Calculated properties

Formula; Space group; System; Method; Remark; Result
zincite (ZnO); -; nearest-neighbor In_Zn–F_O pair; DFT-HSE06; -; "metastable (1+/2+) thermodynamic transition level above the valence band edge 2.52 eV; metastable (1+/2+) thermodynamic transition level below the conduction band edge 0.01 eV; metastable (0/1+) thermodynamic transition level above the valence band edge 2.34 eV; metastable (0/1+) thermodynamic transition level below the conduction band edge 0.19 eV"
m-HfO2; -; nearest-neighbor Ti_Hf–Ba_Hf pair; DFT-r2SCAN; the host may rearrange around Ba_Hf–Ti_Hf(0); metastable (1-/0) thermodynamic transition level above the valence band edge 0.92 eV
α-Al2O3; R-3c; C on Al's site next to interstitial O; DFT-HSE06; -; "metastable (0/1+) thermodynamic transition level above the valence band edge 3.04 eV; metastable (0/1+) thermodynamic transition level below the conduction band edge 5.07 eV; metastable (1-/0) thermodynamic transition level above the valence band edge 2.93 eV; metastable (1-/0) thermodynamic transition level below the conduction band edge 5.18 eV; metastable (2-/1-) thermodynamic transition level above the valence band edge 6.14 eV; metastable (2-/1-) thermodynamic transition level below the conduction band edge 1.97 eV"
zincblende ZnS; #216; nearest-neighbor v_S–v_S pair; DFT-r2SCAN; -; "metastable (3+/4+) thermodynamic transition level above the valence band edge 0.38 eV; metastable (2+/3+) thermodynamic transition level above the valence band edge -0.06 eV; metastable (1+/2+) thermodynamic transition level above the valence band edge 1.64 eV; metastable (0/1+) thermodynamic transition level above the valence band edge 0.72 eV; metastable (1-/0) thermodynamic transition level above the valence band edge 2.43 eV; metastable (2-/1-) thermodynamic transition level above the valence band edge 2.21 eV"
hexagonal La2O3; -; nearest-neighbor v_La–Hf_La pair; DFT-r2SCAN; -; "metastable (1-/0) thermodynamic transition level above the valence band edge 1.24 eV; metastable (2-/1-) thermodynamic transition level above the valence band edge 0.42 eV"
B1 MgO; -; nearest-neighbor N_O–Ga_Mg pair; DFT-HSE06; -; "metastable (1-/0) thermodynamic transition level above the valence band edge 6.37 eV; metastable (1-/0) thermodynamic transition level below the conduction band edge 0.17 eV; metastable (2-/1-) thermodynamic transition level above the valence band edge 6.29 eV; metastable (2-/1-) thermodynamic transition level below the conduction band edge 0.25 eV"
monoclinic ZrO2; P21/c; Sc on Zr's site next to Y on Zr's site; DFT-HSE06; -; "metastable (2-/1-) thermodynamic transition level above the valence band edge 0.78 eV; metastable (2-/1-) thermodynamic transition level below the conduction band edge 4.43 eV"
ZrHfO4; #7; nearest-neighbor Ga_Hf–Ga_Hf pair, ordered alloy phase; DFT-HSE06; -; "metastable (2-/1-) thermodynamic transition level above the valence band edge 1.30 eV; metastable (2-/1-) thermodynamic transition level below the conduction band edge 4.29 eV; metastable (3-/2-) thermodynamic transition level above the valence band edge 5.50 eV; metastable (3-/2-) thermodynamic transition level below the conduction band edge 0.08 eV"